rutile SnO2 (space group P42/mnm), F on O's site next to Ga on Sn's site, charge +1, spin 1/2, about Cs symmetry, nucleus: O with 1 Ga at 1.97 Å and 2 Sn at 2.09 to 2.10 Å, 2.77 Å from the atom with the most spin, mean of 2 alike / r2SCAN on HSE06 geometries (remark: in a test radical the isotropic part was over 25% off the all-electron value) / isotropic ¹⁷O hyperfine coupling a: -6.97 MHz / axial ¹⁷O hyperfine coupling b (A∥ = a + 2b): -9.14 MHz
corundum (Al₂O₃), Au-for-Al substitution, charge 0, spin 1, about C3 symmetry, nucleus: O with 3 Al at 1.82 to 1.95 Å and 1 Au at 2.06 Å, 2.06 Å from the atom with the most spin, mean of 3 alike / hybrid DFT (HSE06) / isotropic ¹⁷O hyperfine coupling a: -33.8 MHz / axial ¹⁷O hyperfine coupling b (A∥ = a + 2b): -14.4 MHz / quadrupole coupling eQVzz/h of ¹⁷O: -3.73 MHz / field-gradient asymmetry η: 0.79 / net spin on the atom (in its Voronoi cell): 0.157 electrons / net s spin on the atom (in its PAW sphere): 0.009 electrons
monoclinic ZrO2 (space group P21/c), Ca on Zr's site next to a vacancy of O, charge +1, spin 1/2, on the O site with 3 Zr at a mean 2.09 Å, about C1 symmetry, nucleus: O with 2 Zr at 1.98 to 2.08 Å and 1 Ca at 2.27 Å, 2.83 Å from the atom with the most spin / DD-PBE0 on HSE06 geometries (remark: this charge is never the stable one) / isotropic ¹⁷O hyperfine coupling a: -5.77 MHz / axial ¹⁷O hyperfine coupling b (A∥ = a + 2b): -6.07 MHz / quadrupole coupling eQVzz/h of ¹⁷O: 1.39 MHz / net spin on the atom (in its Voronoi cell): 0.034 electrons
monoclinic HfO₂ (space group #14), S–W complex (S(O)–W(Hf)), charge -1, spin 3/2, on the O site with 3 Hf at a mean 2.08 Å, about C1 symmetry, nucleus: O with 1 W at 2.08 Å and 3 Hf at 2.08 to 2.19 Å, 2.08 Å from the atom with the most spin / hybrid DFT (HSE06) / isotropic ¹⁷O hyperfine coupling a: -0.85 MHz / axial ¹⁷O hyperfine coupling b (A∥ = a + 2b): 1.87 MHz / quadrupole coupling eQVzz/h of ¹⁷O: -1.37 MHz / field-gradient asymmetry η: 0.32 / net spin on the atom (in its Voronoi cell): 0.111 electrons / net p spin on the atom (in its PAW sphere): 0.034 electrons
α-quartz GeO₂ (space group #152), F–vacancy complex (F(O)–V(O)), charge 0, spin 1/2, about C1 symmetry, nucleus: O with 2 Ge at 1.76 to 1.77 Å, 4.38 Å from the atom with the most spin / DD-PBE0 on HSE06 geometries (remark: this charge is never the stable one) / isotropic ¹⁷O hyperfine coupling a: -71.9 MHz / axial ¹⁷O hyperfine coupling b (A∥ = a + 2b): -4.65 MHz / quadrupole coupling eQVzz/h of ¹⁷O: -7.10 MHz / net spin on the atom (in its Voronoi cell): 0.048 electrons
ordered Hf₀.₅Zr₀.₅O₂ (space group #7), Al–N complex (Al(Zr)–N(O)), polar orthorhombic phase, Hf and Zr in alternate (001) planes, charge -1, spin 1/2, on the O site with 1 Hf and 2 Zr at a mean 2.11 Å, about C1 symmetry, nucleus: O with 2 Hf at 2.05 to 2.12 Å and 1 Zr at 2.16 Å, 2.88 Å from the atom with the most spin / hybrid DFT (HSE06) / isotropic ¹⁷O hyperfine coupling a: -7.59 MHz / axial ¹⁷O hyperfine coupling b (A∥ = a + 2b): -3.29 MHz / quadrupole coupling eQVzz/h of ¹⁷O: 1.86 MHz / field-gradient asymmetry η: 0.75 / net spin on the atom (in its Voronoi cell): 0.018 electrons / net s spin on the atom (in its PAW sphere): 0.001 electrons